surface-hydroxylated m-HfO$_{2}$($\bar{1}$11) (2.3 OH_t and 2.3 OH_br per nm²), surface O atom (bonded to Hf, and to Zr of the adsorbate; 0.1 Å above the adsorbate-free surface's top heavy atom) beside the adsorbed product of the step O-H* + O-Zr(OH)3* → (O)2Zr(OH)2* + H2O (earlier: ZrCl4 binds at O-H and loses Cl as HCl, then H2O replaces the grafted group's Cl with OH, releasing HCl (three times)), coverage = 0.76/nm2
functional: r2SCAN+rVV10
remark: the product may have lower forms
bonded O–Hf distance: 2.05 angstrom
O–Zr(ads) bond length: 1.89 angstrom